| Compound | Case | Theory | Remark | Average O-Y back-bond ICOHP before surface modification (bonds that stay intact, surface O that receives 1 added H) [eV] | ⟨ICOHP⟩ of intact O–Y backbonds, after modification, surface O with 1 added H [eV] |
|---|---|---|---|---|---|
| hydroxylated bixbyite Y2O3(111), with 3.1 bridging OH per nm², after adsorbing 4.1 HCl per nm² | 1.94 nm² cell | r2SCAN+rVV10 | a rebuilt layer, which a real surface needn't reach; from a provisional projection | -4.34 | -2.74 |